Calculated properties

| compound | symmetry | functional | magnetization [T] |
|---|---|---|---|
| Ba5Mn3O12F | P63/m | r²SCAN+U | 0.066 |